Q: What does optB88-vdW//rev-vdW-DF2 give for the reaction CH3CH2I* → C2H5* + I* on Ir(111) precovered with 1.9 hfac per nm² (1.61 nm² cell, hfac: hexafluoroacetylacetonate) (remark: not checked against measurements)?
A: The reaction energy relative to isolated adsorbed species, without coadsorbate interactions is -1.04 eV.

Q: What does r2SCAN+rVV10//rev-vdW-DF2 give for Al(Me-amd)(CH3)(a) → Al(CH3)(a) + Me-amd(a) over RuAl(110) with Al/Ru termination (Me-amd: N,N'-dimethylacetamidinate) (remark: this method puts whole depositions too far uphill; the slab's lower magnetic state isn't used)?
A: The reaction energy relative to isolated adsorbed species, without coadsorbate interactions is -0.08 eV.

Q: What does rev-vdW-DF2 give for the reaction Al(CH3)* → Al* + CH3* on Al/Ni-terminated NiAl(110) precovered with 5.3 Al(CH3) per nm² (0.94 nm² cell) (remark: this method puts whole depositions too far uphill)?
A: The reaction energy relative to isolated adsorbed species, without coadsorbate interactions is 1.33 eV.

Task: estimate the r2SCAN+rVV10//rev-vdW-DF2 result for Al(CH3)* + H* → Al* + CH4* on the Rh(100) surface (remark: this method puts whole depositions too far uphill).
Answer: reaction energy relative to isolated adsorbed species, without coadsorbate interactions 0.46 eV